O at an interstitial site in amorphous In-Zn oxide (In:Zn = 1:1 at. ratio) (peroxide site, bond lengths at q = 0: O(1)–Zn 1.96 Å, O(1)–In 2.13 Å, O(2)–Zn 1.92 Å, O(2)–In 2.35 Å) was studied in HISS (remark: a learned potential made the glass; not checked against measurements, and a related check on crystals missed; a single hole may be bound too weakly; one site in one model; a lower form of another sort isn't counted), where its effective correlation energy U equals -0.48 eV. A Si dangling bond (backed by three Si, a centre of the Pb family) near the interface of SiO$_2$/Si(110) interface (z = 1.0 Å into Si, with z = 0 at interface 1) was studied in TASK (remark: one site in one model; the same calculation in HSE06 failed its lab check), where its disproportionation energy U_eff for 2 D^q → D^(q+1) + D^(q−1), q = 0 equals 0.89 eV.